At the WC level, LiScPdGe in F-43m shows a Hill-averaged shear modulus G_H of 53.64 GPa, a Hill-averaged Young's modulus of 138.2 GPa, a C11 of 142.9 GPa and a C12 of 91.73 GPa.
According to r2SCAN, Pb4Sn2S2TeSe3 in Amm2 has an enthalpy of formation of -0.5 eV/atom.
According to CAM-B3LYP, CdSnPAs in P1, #1 has a calculated maximum gap around the Fermi energy of 2.932 eV and a calculated E_LUMO − E_HOMO of 2.932 eV.
According to PBEsol+DMFT, Mg5NiO6 in C2/m, #12 has a largest local d moment surviving at long times in the paramagnet of 1.883 Bohr magnetons and an instantaneous d-shell moment (maximum over sites) of 1.912 Bohr magnetons.
According to RS-DDH, SiS2 in P21/c has a calculated maximum gap around the Fermi energy of 4.775 eV and a calculated E_LUMO − E_HOMO of 4.775 eV.
According to PBEsol, Pt9Ag5Au in Cm has an average bond length from Au to its 12 closest atoms of 2.804 angstrom and an average bond length from Ag to its 12 closest atoms of 2.803 angstrom.
According to PBEsol, a neutral oxygen interstitial (O_i) in Ti2PtPd in Cmmm, #65 (32-site supercell, all Δμ = 0 relative to the elemental phases) has a formation energy of -3.2 eV.
At the HSE06+D3 level, a freestanding sheet of AsP5 in Cm, #8 (2 ML) (remark: doubtful) shows a valence band maximum below the vacuum level of 5.4 eV.
According to PET-MAD-S 1.6 (machine-learned potential), the (11-20) SnSi8C surface in R3m, #160 (slab thickness = 5.6 Å) has a surface energy γ of 1.0 J/m².
At the r2SCAN level, substitutional cadmium on the gallium site (CdGa) (site 4 of 4) in ordered GaAs0.5Sb0.5 in P1, #1 (sublattice concentration 1/16) shows an a-axis length of 4.152 angstrom, a b lattice parameter of 7.254 angstrom, a length of lattice vector c of 7.292 angstrom, an average bond length at the dopant site (4 nearest neighbors) of 2.702 angstrom and a relative change in mean atomic volume of 0.985 %.
According to r2SCAN, a neutral Bi-on-Sn antisite in CuSnBi in F-43m (24-atom cell) has an average outward movement of the atoms coordinating the defect site of 0.052 angstrom and a maximum host-atom displacement of 0.052 angstrom.
According to r2SCAN, NbRuSi in P-62m, #189 has a N(E) within ~0.4 eV of E_F of 0.634 states/eV per atom.
At the WC level, a neutral N interstitial in MnPt7Ge2Bi2 in I4/mmm (24-atom cell, from the pure elements) (remark: doubtful: it includes the strain energy of another functional's geometry) shows a formation energy of 1.0 eV.
According to HSE06, substitutional tin on the antimony site (SnSb) (site 2 of 2) in BaAgSb in P-6m2, #187 (sublattice concentration 1/12) has a calculated maximum gap around the Fermi energy of 0.362 eV and a calculated E_LUMO − E_HOMO of 0.000 eV.
At the LDA level, a film, in (001) orientation, of CsLiPbSe2 (~10 Å thick, indexed on the ordered crystal's axes) shows a CBM depth below vacuum of 2.6 eV.
According to r2SCAN, Mo6CoRh in Pm-3, #200 has a ν_H of 0.322, a polycrystalline longitudinal sound velocity of 6.335 km/s, a transverse wave speed c_T in a polycrystalline solid of 3.245 km/s and an elastic Debye temperature θ_D of 439.7 K.